Computed values

formula	symmetry	case	theory	remark	result	measured
Y3Sc3IrTe2	P31m	neutral N interstitial, 27-atom cell	PBEsol	-	density of states within about 0.4 eV of the Fermi energy 0.878 states/eV per atom	-
baddeleyite titanium(IV) oxide	-	(0 1 0) surface plane, 9.7 Å thin film	PBEsol	-	surface energy σ 2.21 J m-2	TiO2 (rutile, P42/mnm): mean surface energy = 2.2 J/m² (anhydrous surface)
Hf6FeGe2	P31m, #157	Fe_Ge⁰ center, 27-atom supercell, referenced to the pure elements	HSE06	doubtful: it includes the strain energy of another functional's geometry	formation enthalpy 3.54 eV	-
barytocalcite BaCaC2O6	-	(0 1 0) surface plane, 5.2 Å thin film	HISS	doubtful: it includes the strain energy of another functional's geometry	surface energy σ 0.79 J m-2	-